With r2SCAN+rVV10, we obtain for C22H12N4 in P-1 an average partial charge on carbon by Bader partitioning of 0.18 e, an average partial charge on hydrogen by Bader partitioning of 0.08 e and an average partial charge on nitrogen by Bader partitioning of -1.23 e.

With r2SCAN+rVV10, we obtain for Cd4Te5Zn in R3m an average partial charge on cadmium by Bader partitioning of 0.60 e, an average partial charge on zinc by Bader partitioning of 0.63 e and an average partial charge on tellurium by Bader partitioning of -0.61 e.

With r²SCAN, we obtain for CRhRu2Y in P4/mmm an average partial charge on yttrium by Bader partitioning of 1.68 e, an average partial charge on ruthenium by Bader partitioning of -0.18 e, an average partial charge on rhodium by Bader partitioning of -0.34 e and an average partial charge on carbon by Bader partitioning of -0.98 e.

With r2SCAN+rVV10, we obtain for AgBa4Rh in C2/c an average partial charge on barium by Bader partitioning of 0.89 e, an average partial charge on rhodium by Bader partitioning of -1.96 e and an average partial charge on silver by Bader partitioning of -1.58 e.

With r2SCAN+rVV10, we obtain for Br4Cs2F2Zr in C2/m an average partial charge on cesium by Bader partitioning of 0.87 e, an average partial charge on zirconium by Bader partitioning of 2.52 e, an average partial charge on bromine by Bader partitioning of -0.69 e and an average partial charge on fluorine by Bader partitioning of -0.76 e.

With r²SCAN, we obtain for IrRu in Pmma an average partial charge on ruthenium by Bader partitioning of 0.26 e and an average partial charge on iridium by Bader partitioning of -0.26 e.

Calculations on AuSnTe3Y in P21/m with r2SCAN+rVV10 yield an average partial charge on yttrium by Bader partitioning of 1.82 e, an average partial charge on gold by Bader partitioning of -0.35 e, an average partial charge on tin by Bader partitioning of 0.82 e and an average partial charge on tellurium by Bader partitioning of -0.76 e.

Calculations on Np3Rb3Se8Zr in R-3m with r2SCAN+rVV10 yield an average partial charge on rubidium by Bader partitioning of 0.80 e, an average partial charge on neptunium by Bader partitioning of 1.79 e, an average partial charge on zirconium by Bader partitioning of 2.06 e and an average partial charge on selenium by Bader partitioning of -1.23 e.

With r²SCAN, we obtain for Cu5MgZn2 in P4/mmm an average partial charge on magnesium by Bader partitioning of 1.58 e, an average partial charge on copper by Bader partitioning of -0.31 e and an average partial charge on zinc by Bader partitioning of -0.01 e.

Calculations on AgGa5Te8 in C2 with r2SCAN+rVV10 yield an average partial charge on silver by Bader partitioning of 0.09 e, an average partial charge on gallium by Bader partitioning of 0.68 e and an average partial charge on tellurium by Bader partitioning of -0.43 e.

With r2SCAN+rVV10, we obtain for C20H16Br2CuN8O8 in P-1 an average partial charge on copper by Bader partitioning of 1.19 e, an average partial charge on carbon by Bader partitioning of 0.73 e, an average partial charge on oxygen by Bader partitioning of -1.25 e, an average partial charge on nitrogen by Bader partitioning of -1.32 e, an average partial charge on hydrogen by Bader partitioning of 0.30 e and an average partial charge on bromine by Bader partitioning of 0.01 e.

Calculations on Sc4CoIn3 in P4/mmm with r²SCAN yield an average partial charge on scandium by Bader partitioning of 1.34 e, an average partial charge on cobalt by Bader partitioning of -1.64 e and an average partial charge on indium by Bader partitioning of -1.24 e.

With r²SCAN, we obtain for MgO12Rb4U3 in Im-3m an average partial charge on rubidium by Bader partitioning of 0.85 e, an average partial charge on magnesium by Bader partitioning of 1.78 e, an average partial charge on uranium by Bader partitioning of 2.97 e and an average partial charge on oxygen by Bader partitioning of -1.17 e.

Calculations on CoCuSc2 in P4/mmm with r²SCAN yield an average partial charge on scandium by Bader partitioning of 1.45 e, an average partial charge on cobalt by Bader partitioning of -1.55 e and an average partial charge on copper by Bader partitioning of -1.36 e.

With r2SCAN+rVV10, we obtain for La6P2SiTe3 in C2/m an average partial charge on lanthanum by Bader partitioning of 1.59 e, an average partial charge on silicon by Bader partitioning of -1.91 e, an average partial charge on phosphorus by Bader partitioning of -1.84 e and an average partial charge on tellurium by Bader partitioning of -1.32 e.

Calculations on AgCaSrTe3 in Cmcm with r2SCAN+rVV10 yield an average partial charge on silver by Bader partitioning of 0.00 e, an average partial charge on strontium by Bader partitioning of 1.49 e, an average partial charge on calcium by Bader partitioning of 1.45 e and an average partial charge on tellurium by Bader partitioning of -0.98 e.

Calculations on LaRhSe3 in Pnma with r²SCAN yield an average partial charge on lanthanum by Bader partitioning of 1.83 e, an average partial charge on rhodium by Bader partitioning of 0.33 e and an average partial charge on selenium by Bader partitioning of -0.72 e.

Calculations on Hf3Co2 in C2/m with r²SCAN yield an average partial charge on hafnium by Bader partitioning of 1.09 e and an average partial charge on cobalt by Bader partitioning of -1.63 e.

With r²SCAN, we obtain for Co2Hf5 in C2/c an average partial charge on hafnium by Bader partitioning of 0.96 e and an average partial charge on cobalt by Bader partitioning of -2.41 e.

Calculations on Li4S8SbY3 in R-3m with r²SCAN yield an average partial charge on lithium by Bader partitioning of 0.91 e, an average partial charge on yttrium by Bader partitioning of 2.02 e, an average partial charge on antimony by Bader partitioning of 1.32 e and an average partial charge on sulfur by Bader partitioning of -1.38 e.

Calculations on Ni2SnTe3 in P-3m1 with r2SCAN+rVV10 yield an average partial charge on nickel by Bader partitioning of -0.08 e, an average partial charge on tin by Bader partitioning of 0.52 e and an average partial charge on tellurium by Bader partitioning of -0.12 e.

Calculations on B8Ru6Ta7 in P6/m with r²SCAN yield an average partial charge on tantalum by Bader partitioning of 1.50 e, an average partial charge on ruthenium by Bader partitioning of -0.62 e and an average partial charge on boron by Bader partitioning of -0.85 e.

With r²SCAN, we obtain for Au2Ca5Pt2 in Cmce an average partial charge on calcium by Bader partitioning of 1.36 e, an average partial charge on platinum by Bader partitioning of -1.85 e and an average partial charge on gold by Bader partitioning of -1.56 e.

Calculations on ScMg2Bi in P4/mmm with r²SCAN yield an average partial charge on scandium by Bader partitioning of 1.15 e, an average partial charge on magnesium by Bader partitioning of 0.65 e and an average partial charge on bismuth by Bader partitioning of -2.46 e.

With r²SCAN, we obtain for BaMo4O16Y2 in C2/c an average partial charge on barium by Bader partitioning of 1.73 e, an average partial charge on yttrium by Bader partitioning of 2.33 e, an average partial charge on molybdenum by Bader partitioning of 2.75 e and an average partial charge on oxygen by Bader partitioning of -1.09 e.

Calculations on Cu3Si in Pmmn with r²SCAN yield an average partial charge on copper by Bader partitioning of -0.01 e and an average partial charge on silicon by Bader partitioning of 0.03 e.

Calculations on Ge2Nd2Zn15 in R-3m with r²SCAN yield an average partial charge on neodymium by Bader partitioning of 1.42 e, an average partial charge on zinc by Bader partitioning of -0.14 e and an average partial charge on germanium by Bader partitioning of -0.37 e.

With r²SCAN, we obtain for O3PbRb4 in Pbca an average partial charge on rubidium by Bader partitioning of 0.79 e, an average partial charge on lead by Bader partitioning of 0.89 e and an average partial charge on oxygen by Bader partitioning of -1.36 e.

Calculations on Mg2ZrRh4Ga in P4/mmm with r²SCAN yield an average partial charge on magnesium by Bader partitioning of 1.59 e, an average partial charge on zirconium by Bader partitioning of 1.65 e, an average partial charge on rhodium by Bader partitioning of -1.31 e and an average partial charge on gallium by Bader partitioning of 0.41 e.

Calculations on Mg14ZnMnO16 in P4/mmm with r2SCAN+U yield an average partial charge on magnesium by Bader partitioning of 1.74 e, an average partial charge on zinc by Bader partitioning of 1.30 e, an average partial charge on manganese by Bader partitioning of 1.46 e and an average partial charge on oxygen by Bader partitioning of -1.70 e.

With r²SCAN, we obtain for Au5Mn3 in P4/mmm an average partial charge on manganese by Bader partitioning of 1.02 e and an average partial charge on gold by Bader partitioning of -0.61 e.

With r²SCAN, we obtain for HfTi2 in P6/mmm an average partial charge on hafnium by Bader partitioning of 0.09 e and an average partial charge on titanium by Bader partitioning of -0.05 e.